We ran r²SCAN on AgCu3 [C2/m] and found that its unscreened Drude plasma energy is 8.41 eV, its smallest principal Drude plasma energy ħω_p is 8.14 eV, its lowest bulk plasmon energy is 8.95 eV, its plasmonic quality factor −ε1/ε2 at 633 nm is 1.7, its solar-weighted absorptance of an optically thick sample is 18 % and its T_vis of a 10 nm film is 44 %. When PbPd2Y2 [P4/mbm] is calculated with r²SCAN, the EFG Vzz (Y) is 5.80 ×10²¹ V/m², the yttrium electric field gradient (EFG) asymmetry parameter is 0.53, the EFG Vzz (Pd) is 11.5 ×10²¹ V/m², the palladium electric field gradient (EFG) asymmetry parameter is 0.25, the magnitude of the Pd quadrupole coupling constant is 183 MHz and the highest zero-field quadrupole resonance frequency of the Pd nuclei is 54.3 MHz. We ran r²SCAN on IrNbTi2 [Ama2] and found that its electronic density of states at the Fermi level N(EF) is 0.77 per eV per atom. We ran r²SCAN on Ni5SbP [P4/mmm] and found that its worst-axis ρ0λ is 12.0 ×10⁻¹⁶ Ω m² and its transport spin polarisation is 13 %. We ran r²SCAN on RhMoV6 [Cmmm] and found that its reflectivity at 450 nm is 56 %, its reflectivity at 550 nm is 59 %, its reflectivity at 633 nm is 62 % and its reflectivity at 650 nm is 63 %. When Tl2SbCl5 [C2] is calculated with r2SCAN+rVV10, the EFG Vzz (Tl) is -2.86 ×10²¹ V/m², the thallium electric field gradient (EFG) asymmetry parameter is 0.33, the EFG Vzz (Sb) is -8.75 ×10²¹ V/m², the antimony electric field gradient (EFG) asymmetry parameter is 0.23, the magnitude of the Sb quadrupole coupling constant is 115 MHz and the highest zero-field quadrupole resonance frequency of the Sb nuclei is 34.1 MHz. We ran r2SCAN+rVV10 on CuAgBaSe2 [Cmme] and found that its mh* (∥ b) is 0.41 m0, its a-axis hole effective mass is 0.56 m0 and its effective hole mass along the crystallographic c axis is 1.6 m0. We ran r²SCAN on Ru5V4Si [P4/mmm] and found that its EFG Vzz (Si) is -1.82 ×10²¹ V/m² and its silicon electric field gradient (EFG) asymmetry parameter is 0.00. We ran r2SCAN shifted to the HSE06 gap on ScLiC [F-43m] and found that its α_dir(589 nm) is 15 per μm and its η_max of an ideal 0.5 μm thick solar cell (direct transitions only) is 28.7 %. When MgMn5TiP6O24 [P1] is calculated with r2SCAN+U, the mean atoms-in-molecules (AIM) charge on Mg is 1.79 e, the mean atoms-in-molecules (AIM) charge on Mn is 1.72 e, the mean atoms-in-molecules (AIM) charge on Ti is 2.46 e, the mean atoms-in-molecules (AIM) charge on P is 3.89 e and the mean atoms-in-molecules (AIM) charge on O is -1.51 e. We ran r2SCAN shifted to the HSE06 gap + SOC on Li2TlInTe4 [I-4] and found that its long-wavelength refractive index is 2.77, its high-frequency dielectric constant ε∞ is 7.68, its 589 nm refractive index is 3.57, its birefringence in the long-wavelength limit is 0.000, its birefringence at 589 nm is 0.028 and its direct optical absorption onset E_onset at 1 μm⁻¹ is 1.51 eV. We ran r2SCAN+rVV10 on BiAlBa2Sb [Pmmn] and found that its theoretical electronic band gap is 0.00 eV.